Simulation summary

Calculations on ZrO2 with the monoclinic P21/c structure and 18.8% cationic substitution by Ge (unstressed, disorder represented by a single Zr26Ge6O64 quasirandom cell) with r²SCAN (remark: not checked against measurements; the monoclinic phase is strongly distorted) yield a shortest edge of the pseudocubic cell of 5.077 Å, a middle edge of the pseudocubic cell of 5.094 Å and a longest edge of the pseudocubic cell of 5.398 Å.
Calculations on charge-compensated Ba-doped tetragonal Hf0.5Zr0.5O2 (P42/nmc) with Ba on 6.25% of cation sites and vacancies on 3.12% of O sites (epitaxially strained to the (111) plane of the polar phase at -2% biaxial strain, in its own lowest-energy orientation, single Hf15Zr15Ba2O62 SQS) with LDA (remark: not checked against measurements; the tetragonal cell is distorted, and is tetragonal only on average) yield a shortest edge of the pseudocubic cell of 5.056 Å, a middle edge of the pseudocubic cell of 5.067 Å and a longest edge of the pseudocubic cell of 5.153 Å.
With r²SCAN+rVV10, we obtain for polar Pca2₁ ZrO2 containing Sr on 3.12% of cation sites together with compensating O-site vacancies on 1.56% of O sites (epitaxially strained to the (111) plane of the polar phase at +3% biaxial strain, in its own lowest-energy orientation, single Zr31SrO63 SQS) (remark: not checked against measurements) a shortest edge of the pseudocubic cell of 5.131 Å, a middle edge of the pseudocubic cell of 5.152 Å and a longest edge of the pseudocubic cell of 5.341 Å.
With r²SCAN+rVV10, we obtain for lutetium and tantalum co-doped o-HfO2 (Pbcn), dopant contents 6.25% Lu and 6.25% Ta of cation sites (unstressed, disorder represented by a single Hf28Lu2Ta2O64 quasirandom cell) (remark: not checked against measurements) a shortest edge of the pseudocubic cell of 4.904 Å, a middle edge of the pseudocubic cell of 5.207 Å and a longest edge of the pseudocubic cell of 5.719 Å.
Calculations on polar Pca2₁ ZrO2 containing Mg on 3.12% of cation sites together with compensating O-site vacancies on 1.56% of O sites (epitaxially strained to the (001) plane of the polar phase at +2% biaxial strain, in its own lowest-energy orientation, single Zr31MgO63 SQS) with r²SCAN+rVV10 (remark: not checked against measurements) yield a shortest edge of the pseudocubic cell of 5.002 Å, a middle edge of the pseudocubic cell of 5.160 Å and a longest edge of the pseudocubic cell of 5.367 Å.
Calculations on ZrO2 in the monoclinic P21/c phase (epitaxial constraint: polar phase (011), biaxial strain +2%, orientation chosen by lowest energy for this phase) with GGA-PBEsol (remark: not checked against measurements) yield a shortest edge of the pseudocubic cell of 4.922 Å, a middle edge of the pseudocubic cell of 5.042 Å and a longest edge of the pseudocubic cell of 5.362 Å.
With r²SCAN, we obtain for the tetragonal polymorph of Hf0.5Zr0.5O2 (P42/nmc) with titanium replacing 12.5% of the host cations (epitaxially strained to the (001) plane of the polar phase at +2% biaxial strain, in its own lowest-energy orientation, single Hf14Zr14Ti4O64 SQS) (remark: not checked against measurements; the tetragonal cell is distorted, and is tetragonal only on average) a shortest edge of the pseudocubic cell of 5.024 Å, a middle edge of the pseudocubic cell of 5.109 Å and a longest edge of the pseudocubic cell of 5.371 Å.
With r²SCAN, we obtain for monoclinic (P21/c) Hf0.5Zr0.5O2 with Ge on 18.8% of the cation sites (stress-free, one quasi-random Hf13Zr13Ge6O64 cell) (remark: not checked against measurements; the monoclinic phase is strongly distorted) a shortest edge of the pseudocubic cell of 5.072 Å, a middle edge of the pseudocubic cell of 5.077 Å and a longest edge of the pseudocubic cell of 5.374 Å.